Calculated properties

| formula | space group | theory | polycrystalline shear modulus in the Voigt-Reuss-Hill approximation [GPa] | polycrystalline Young's modulus (Hill) [GPa] | highest zone-center phonon frequency of the computed cell [cm^-1] | enthalpy of mixing ΔH$_{mix}$ from the I-42m end members NaMg$_{2}$AlS$_{4}$ and NaMg$_{2}$AlSe$_{4}$ [meV/atom] | ν (Hill average) | aggregate compressional wave velocity V$_{P}$ [km s⁻¹] |
|---|---|---|---|---|---|---|---|---|
| monoclinic NaMg$_{2}$AlSeS$_{3}$ | Cm | MACE-MPA-0 (machine-learned potential) | 14.17 | 38.38 | 413.4 | 7.442 | 0.354 | 5.154 |